Simulation summary

Formula, Symmetry, System, Method, Remark, Result, lab value
Al4GaSb5, #82, temperature: 300, Boltzmann equation in r2SCAN, -, "mean lattice thermal conductivity at 300 K by the Boltzmann equation in r2SCAN 40.27 W/(m K); lattice thermal conductivity in r2SCAN at 300 K in the worst direction 39.27 W/(m K); ratio of the lattice thermal conductivity in r2SCAN at 300 K in the best direction to that in the worst 1.04; mean width of the phonons, as a share of their frequency, in r2SCAN at 300 K 0.3 %; share of the lattice thermal conductivity that is tunnelling between modes at 300 K by the Boltzmann equation in r2SCAN 0.21 %", -
La5GeTe4, #87, -, "the Boltzmann equation for a metal (on r2SCAN's electron-phonon coupling, with PBEsol's spin-orbit correction)", -, "mean free path of electrons at 300 K in r2SCAN, with any correction for spin-orbit coupling 7.2 nm; phonon-limited resistivity at 300 K 29.03 μΩ cm; resistivity at 300 K of a square wire 8 nm wide in r2SCAN, with any correction for spin-orbit coupling 42.0 μΩ cm; Drude lifetime of the electrons at 300 K in r2SCAN, with any correction for spin-orbit coupling 11.5 fs; ratio of the highest to the lowest resistivity by direction in r2SCAN, with any correction for spin-orbit coupling 1.16; phonon-limited resistivity at 300 K along the best direction in r2SCAN, with any correction for spin-orbit coupling 26.31 μΩ cm", -
AlKH2, #63, -, r2SCAN meta-GGA, -, energy of formation -0.3 eV/atom, -
Ti4Cu3SrO12, #204, -, r2SCAN+U, -, density 5.34 g/cm³; energy above competing phases 10 meV/atom, -
chalcopyrite SnZnSb2 (100), -, -, r2SCAN meta-GGA, -, surface energy 0.6 J/m2, -
Mg2SeS, #160, -, r2SCAN+rVV10, -, lattice thermal conductivity along a at 300 K by the Boltzmann equation in r2SCAN 21.49 W/(m K); lattice thermal conductivity along b at 300 K by the Boltzmann equation in r2SCAN 21.49 W/(m K); lattice thermal conductivity along c at 300 K by the Boltzmann equation in r2SCAN 14.43 W/(m K); free path beyond which half of the heat is carried at 300 K by the Boltzmann equation in r2SCAN 70.4 nm; mean lattice thermal conductivity with one isotope of each element at 300 K by the Boltzmann equation in r2SCAN 20.49 W/(m K); share of the heat-carrying phonons' scattering that is by four-phonon collisions at 300 K by the Boltzmann equation in r2SCAN 11.0 %, -
In3Ba7O2, #65, -, "r2SCAN, for the best-conducting or the mean polarisation", above a zero of ε1 at 0.64 eV that is too damped to count, energy of the lowest plasmon for the best-conducting or the mean polarisation 6.68 eV, -
Be4Te3Se, #115, -, phonons at Γ and the response to a field (r2SCAN+rVV10), -, "static permittivity, as AMSET was given it 8.1; polar phonon's effective energy 61 meV", -
RhLaSe3, #62, -, r2SCAN meta-GGA, -, volume 22 Å³/atom, -
MnMg4Se5, #82, -, r2SCAN+rVV10, the magnetic order is undecided, net moment 0.0 μB/atom, -
HfZrN2, P4/mmm, -, r2SCAN meta-GGA, -, volume 12 Å³/atom, -
Nb6Si5, Ibam, -, "r2SCAN, for the best-conducting or the mean polarisation", above a zero of ε1 at 1.14 eV that is too damped to count, energy of the lowest plasmon for the best-conducting or the mean polarisation 20.84 eV, -
PrP3O9·5H2O, #2, -, the Bethe-Salpeter equation for an X-ray absorption spectrum (on r2SCAN's bands), at one of P's 3 sites, cross-section at the first peak of the P K edge by the Bethe-Salpeter equation 0.74 Mb, -
Mn5MgO8, #119, -, r2SCAN+rVV10, the magnetic order is undecided, largest atomic moment 3.89 μB; magnetisation 0.38 T; lead of parallel spins over the best other order -78 meV per magnetic atom, -
AgCo4Sc5, #123, no spin, r2SCAN meta-GGA, -, energy of formation -0.2 eV/atom, -
rhombohedral Ni3Se2, R32, -, r2SCAN meta-GGA, -, energy of formation -0.3 eV/atom, "formation enthalpy = -179.5 kJ/mol, or -0.3721 eV/atom (298.15 K, direct reaction calorimetry)"
AlIn3O6, #146, -, r2SCAN meta-GGA, -, shear modulus 83 GPa; Young's modulus 217 GPa, -
Zr3BiN, Cmcm, -, r2SCAN meta-GGA, -, bulk modulus 131 GPa, -
InZn2AgSe4, #31, "gap: HSE06, wavelength: 1550, thickness: 500", r2SCAN+rVV10 with independent particles and HSE06's gap, -, spread of the onset of absorption between polarisations 0.13 eV; absorption coefficient at 1550 nm 0.00 per μm; limiting solar efficiency of a film 500 nm thick 27.6 %; electronic permittivity by independent particles 6.63, -
TaSi, #62, -, r2SCAN meta-GGA, -, calculated band gap 0.0 eV, -
Sn2Ca3O7, #36, temperature: 300, Boltzmann equation in the hybrid HSE06, -, "mean lattice thermal conductivity at 300 K by the Boltzmann equation in HSE06 4.79 W/(m K); lattice thermal conductivity in its worst direction at 300 K by the Boltzmann equation in HSE06 4.16 W/(m K); ratio of the best direction's lattice thermal conductivity to the worst's at 300 K by the Boltzmann equation in HSE06 1.26; mean width of the phonons, as a share of their frequency, at 300 K by the Boltzmann equation in HSE06 2.04 %; share of the lattice thermal conductivity that is tunnelling between modes at 300 K by the Boltzmann equation in HSE06 13.52 %", -
Hg5Te4S, #160, -, r2SCAN+rVV10, -, density 7.82 g/cm³; energy above competing phases 34 meV/atom; cohesive energy 1.82 eV/atom; states at Fermi level 0.02 per eV per atom, -
AlGeTe3, #148, -, r2SCAN meta-GGA, -, energy of formation -0.3 eV/atom, -
AlW3, #223, -, r2SCAN meta-GGA, -, "spin polarisation of the current, negative for the minority spin 0.00 %; lowest plasma frequency of any direction 4.64 eV; highest plasma frequency of any direction 4.64 eV; resistivity times mean free path 13.3 10⁻¹⁶ Ω m²; resistivity times mean free path, along the best axis 13.3 10⁻¹⁶ Ω m²; resistivity times mean free path, along the worst axis 13.3 10⁻¹⁶ Ω m²", -